r2SCAN predicts that CaInRh₂ (Fm3̄m, cubic) has an energy of formation of -0.48 eV per atom.
r2SCAN gives Ca₃Ni₄P₄ (Immm, orthorhombic) an energy of formation of -0.97 eV per atom.